Q: What does DFT-r2SCAN give for NaSr4Ir12B12 [F222]?
A: The ρ$_{calc}$ is 10.45 g/cm³, the ΔE vs. competing phases is 33 meV atom⁻¹, the E$_{coh}$ per atom is 6.37 eV per atom and the D(E$_F$) is 0.19 per eV per atom.

Task: estimate the DFT-r2SCAN result for AlFe$_2$B$_2$ [P4/mbm, #127].
Answer: ρ$_{calc}$ 6.02 g/cm³, ΔE vs. competing phases -57 meV atom⁻¹, E$_{coh}$ per atom 5.37 eV per atom and D(E$_F$) 0.11 per eV per atom

Q: What does r2SCAN+rVV10 give for RuGaO$_4$ [P2$_1$/c, #14]?
A: The mean atomic volume is 10.2 Å^3/atom.

Q: What does r2SCAN+U give for Li2Al2VO5 [C2/m]?
A: The modulus of elasticity in shear is 118 GPa and the E is 285 GPa.

Q: What does r2SCAN+rVV10 give for barium hafnium sulfide (BaHfS$_3$) [Pnma, #62]?
A: The mean atomic volume is 24.4 Å^3/atom.

Q: What does DFT-r2SCAN give for HgPd$_2$Zr$_6$ (110) [I4/mmm, #139]?
A: The surface energy γ is 1.78 J/m^2.

Q: What does derived from HSE06, and from the study of a defect (r2SCAN, against HSE06's band edges) give for interstitial H (H$_\text{i}$) in TiAlRbO$_4$ [Pna2$_1$, #33]?
A: The energy of formation of singly positively charged hydrogen with the Fermi energy at the hydrogen donor level is 2.16 eV.

Q: What does DFT-r2SCAN give for Ni$_4$MgLu [F$\bar{4}$3m, #216]?
A: The magnetic moment per atom is 0.00 Bohr magnetons per atom.

Q: What does r2SCAN with independent particles and HSE06's gap, at 589 nm give for NbZrBa$_2$O$_6$ [P$\bar{6}$m2, #187] (gap: HSE06, wavelength: 589, thickness: 500)?
A: The real part of the refractive index at 589 nm (provided the direct gap exceeds the photon energy) is 2.50 and the birefringence at 589 nm (if below the direct band gap) is 0.214.

Q: What does DFT-r2SCAN give for Na5SbO5 [C2/c]?
A: The mean atomic volume is 13.9 Å^3/atom.

Task: estimate the DFT-r2SCAN result for the (100) surface of ScNi4Ge [F-43m] (no spin).
Answer: vacuum work function 3.66 eV

Task: estimate the DFT-r2SCAN result for lanthanum gallium garnet (La$_3$Ga$_5$O$_{12}$) [Ia$\bar{3}$d, #230].
Answer: magnetic moment per atom 0.00 Bohr magnetons per atom